First-principles data

Ag₃Cu₅ (P2/m), +3% biaxial (001) strain at constant perpendicular cell length by DFT (PBEsol) => energy difference ΔE with respect to the unstrained lattice 19.70 meV per atom, average in-plane stress (tensile positive) 7.457 GPa